First-principles data

| Crystal | Symmetry | Functional | Result | measured |
|---|---|---|---|---|
| Ba3ClF5 | P2_1/m, monoclinic | DFT-PBE | calculated minimum direct band gap 6.09 eV | - |
| MgIn2Se4 (magnesium indium selenide) | R-3m, rhombohedral | DFT-HSE06 | calculated minimum direct band gap 1.27 eV | - |
| RbFeF4 (rubidium tetrafluoroferrate(III)) | P4/mmm, tetragonal | DFT-HSE06 | calculated minimum direct band gap 4.93 eV | - |
| LiRhTiO4 | Pmc2_1, orthorhombic | DFT-HSE06 | calculated minimum direct band gap 2.41 eV | - |
| NaFe2F6 | P321, trigonal | r2SCAN+U | calculated minimum direct band gap 2.94 eV | - |
| K2SiTe3 | Cmc21 | DFT-HSE06 | calculated minimum direct band gap 2.41 eV | - |
| Ca2AsCl | R-3m, rhombohedral | HSEsol | calculated minimum direct band gap 2.09 eV; density ρ 3.04 g/cc; decomposition energy (negative if stable) 24 meV/atom | - |
| BeSe2O5 | C2, monoclinic | r2SCAN+rVV10 | calculated minimum direct band gap 4.53 eV | - |
| InOOH-type scandium oxyhydroxide | - | r2SCAN0 | calculated minimum direct band gap 7.63 eV; density ρ 3.46 g/cc; decomposition energy (negative if stable) 13 meV/atom | ScO(OH) (orthorhombic, Cmcm): density 3020 kg/m³ |
| Hf3TeSe5 | P31m | DFT-HSE06 | calculated minimum direct band gap 1.82 eV | - |
| Ca2ZrTeO6 | P2_1, monoclinic | DFT-HSE06 | calculated minimum direct band gap 4.31 eV | - |
| PbNiF6 | R-3 | DFT-HSE06 | calculated minimum direct band gap 2.93 eV | - |
| MnCl2 (manganese chloride) | Pbcn, orthorhombic | r2SCAN+U | calculated minimum direct band gap 4.36 eV | - |
| Cu2BeSiSe4 | Pc, monoclinic | DFT-HSE06 | calculated minimum direct band gap 2.45 eV | - |
| CuNiF6 | P-1, triclinic | DFT-HSE06 | calculated minimum direct band gap 2.12 eV; density ρ 4.40 g/cc | - |
| Sr3Ta2O8 | R-3m, rhombohedral | DFT-HSE06 | calculated minimum direct band gap 5.74 eV; density ρ 6.05 g/cc; decomposition energy (negative if stable) 86 meV/atom | - |
| defect chalcopyrite cadmium indium telluride | - | r2SCAN+rVV10 | calculated minimum direct band gap 1.34 eV | smallest direct gap 1.25 eV |
| NaCaScO3 | C2/m, monoclinic | DFT-HSE06 | calculated minimum direct band gap 5.68 eV | - |
| RaBa3Ta2O9 | P321, trigonal | DFT-PBEsol | calculated minimum direct band gap 3.59 eV | - |
| mitscherlichite (K2CuCl4·2H2O) | - | r2SCAN+rVV10 | calculated minimum direct band gap 1.45 eV | - |
| KAg2As | I4_1/amd, tetragonal | HSEsol | calculated minimum direct band gap 0.85 eV; density ρ 4.32 g/cc; decomposition energy (negative if stable) 151 meV/atom | - |
| Rb4TiTe4 | I-42m, tetragonal | DFT-HSE06 | calculated minimum direct band gap 2.30 eV | - |
| KMo2F7 | Fm-3m | DFT-HSE06 | calculated minimum direct band gap 3.16 eV; density ρ 4.40 g/cc | - |
| AgMnF3 | Pmn2_1, orthorhombic | r2SCAN+U | calculated minimum direct band gap 1.29 eV | - |
| Na4SiS4 (sodium orthothiosilicate) | P-42_1c, tetragonal | DFT-HSE06 | calculated minimum direct band gap 3.98 eV | - |
| LiTaN2 | R-3m, rhombohedral | DFT-r2SCAN | calculated minimum direct band gap 2.26 eV | - |
| ZnGa2SiSb4 | I-42m, tetragonal | HSE06+D3 | calculated minimum direct band gap 1.29 eV; density ρ 5.54 g/cc; decomposition energy (negative if stable) 32 meV/atom | - |
| BaSrPb | Pnma, orthorhombic | DFT-HSE06 | calculated minimum direct band gap 0.43 eV | - |
| KCaBi | P-62m, hexagonal | DFT-HSE06 | calculated minimum direct band gap 0.57 eV | - |
| wurtzite ZnO | P63mc | DFT-HSE06 | calculated minimum direct band gap 2.51 eV; density ρ 5.66 g/cc; decomposition energy (negative if stable) -961 meV/atom | band gap 3.3 eV (hexagonal), density 5.68 g/cm³ (hexagonal (6mm), single crystal) |
| SrPbP2Se6 | P2_1, monoclinic | r2SCAN+rVV10 | calculated minimum direct band gap 2.49 eV | - |
| K2HgTe2 | Ibam, orthorhombic | DFT-HSE06 | calculated minimum direct band gap 2.06 eV | - |